clean Ru(0001), ordered monolayer of the sulfonic acid C8H18O3S (R-SO3H → RSO3* + ½ H2, R = octyl)
functional: BEEF-vdW on rev-vdW-DF2 geometries
remark: this kind of calculation missed its lab check
grafting density giving the lowest per-molecule energy (of 3.17, 3.97 and 4.54): 3.97 molecules/nm²

bare (0001) surface of α-Al2O3, ordered monolayer of C6H6O (R-OH → RO* + H*, R = phenyl, H* on a surface anion)
functional: rev-vdW-DF2
remark: this kind of calculation missed its lab check
grafting density giving the lowest per-molecule energy (of 2.56, 3.41 and 5.11): 2.56 molecules/nm²

clean Mo(110), ordered monolayer of the phosphonic acid C6H6F9O3P (R-PO(OH)2 → RPO3H* + ½ H2, R = 1H,1H,2H,2H-perfluorohexyl)
functional: r²SCAN+rVV10 on rev-vdW-DF2 geometries
remark: this kind of calculation missed its lab check
grafting density giving the lowest per-molecule energy (of 2.38, 2.86 and 3.58): 2.38 molecules/nm²

clean Cu2O(111), ordered monolayer of the carboxylic acid C12H22O2 (R-COOH → RCOO* + H*, R = undec-10-enyl, H* on a surface anion)
functional: BEEF-vdW on rev-vdW-DF2 geometries
remark: this kind of calculation missed its lab check; a non-stoichiometric surface may be more stable; at one density or more, not every molecule is bonded to the surface; at one density or more, protons moved, so the layer isn't quite the equation's product; at one density or more, includes a rearrangement of the surface
molecular surface concentration (3.23 or 4.84, whichever has the lower energy per molecule): 3.23 molecules/nm²

clean TiN(100), ordered monolayer of the phosphonic acid C11H25O3P (R-PO(OH)2 → RPO3H* + ½ H2, R = undecyl)
functional: optB88-vdW on rev-vdW-DF2 geometries
remark: this kind of calculation missed its lab check
grafting density giving the lowest per-molecule energy (of 3.2, 3.74 and 4.48): 4.48 molecules/nm²

bare anatase TiO2(101), ordered monolayer of the thiol C11H22S (R-SH → RS* + H*, R = undec-10-enyl, H* on a surface anion)
functional: rev-vdW-DF2
remark: this kind of calculation missed its lab check; at one density or more, protons moved, so the layer isn't quite the equation's product
grafting density giving the lowest per-molecule energy (of 2.58, 3.45 and 5.17): 2.58 molecules/nm²

bare Cu(111), ordered monolayer of the alcohol C4H10O (R-OH → RO* + ½ H2, R = butyl)
functional: rev-vdW-DF2
remark: this kind of calculation missed its lab check
grafting density giving the lowest per-molecule energy (of 3.64, 4.55 and 5.21): 3.64 molecules/nm²

bare Co(0001), ordered monolayer of the phosphonic acid C4H11O3P (R-PO(OH)2 → RPO3H* + ½ H2, R = butyl)
functional: optB88-vdW on rev-vdW-DF2 geometries
remark: this kind of calculation missed its lab check
grafting density giving the lowest per-molecule energy (of 3.17, 3.81 and 4.76): 4.76 molecules/nm²

clean W(110), ordered monolayer of the alcohol C18H38O (R-OH → RO* + ½ H2, R = octadecyl)
functional: rev-vdW-DF2
remark: this kind of calculation missed its lab check
grafting density giving the lowest per-molecule energy (of 3.54, 4.04 and 4.72): 3.54 molecules/nm²

clean (001) surface of monoclinic HfO2, ordered monolayer of the carboxylic acid C13H26O2 (R-COOH → RCOO* + H*, R = dodecyl, H* on a surface anion)
functional: optB88-vdW on rev-vdW-DF2 geometries
remark: this kind of calculation missed its lab check; at one density or more, includes a rearrangement of the surface
molecular surface concentration (2.53 or 3.79, whichever has the lower energy per molecule): 2.53 molecules/nm²

clean (-111) surface of monoclinic ZrO2, ordered monolayer of the sulfonic acid C12H26O3S (R-SO3H → RSO3* + H*, R = dodecyl, H* on a surface anion)
functional: optB88-vdW on rev-vdW-DF2 geometries
remark: this kind of calculation missed its lab check
molecular surface concentration (2.25 or 4.51, whichever has the lower energy per molecule): 2.25 molecules/nm²

α-cristobalite SiO2(101) (4.9 single silanols/nm²), ordered monolayer of the silanetriol C8H20O3Si (O-H* + R-Si(OH)3 → O-Si(OH)2R* + H2O, R = octyl)
functional: rev-vdW-DF2
remark: this kind of calculation missed its lab check; the silanes aren't cross-linked
molecular surface concentration (2.45 or 4.9, whichever has the lower energy per molecule): 2.45 molecules/nm²

clean (001) surface of monoclinic WO3, ordered monolayer of the amine C10H6F17N (R-NH2 → RNH2*, R = 1H,1H,2H,2H-perfluorodecyl)
functional: r²SCAN+rVV10 on rev-vdW-DF2 geometries
remark: this kind of calculation missed its lab check
molecular surface concentration (1.84 or 3.69, whichever has the lower energy per molecule): 1.84 molecules/nm²

Si(111) with every atop Si site capped by one H atom, ordered monolayer of the alkyne C8H6 (Si-H* + R-C≡CH → Si-CH=CHR*, R = phenyl)
functional: BEEF-vdW on rev-vdW-DF2 geometries
remark: this kind of calculation missed its lab check
grafting density giving the lowest per-molecule energy (of 3.13, 3.91 and 5.21): 3.91 molecules/nm²